DFT results

rev-vdW-DF2 predicts that solid Nb(C8H5F3NO)(OiPr)4 (C8H5F3NO has SMILES [O-]C(=Cc1ccccn1)C(F)(F)F) (molecular crystal, space group P21/c, 4 formula units per primitive cell) (remark: this method missed its lab check on differences between like compounds; this functional's sublimation energies depend on the pseudopotentials) has a static-lattice sublimation energy of 139.2 kJ/mol, a subl. enthalpy (298 K, ΔE_static − 2RT approximation) of 134.2 kJ/mol, a cohesive energy of the crystal relative to unrelaxed molecules of 148.6 kJ/mol and a monomer relaxation energy E(optimized) − E(crystal geometry) of -9.4 kJ/mol.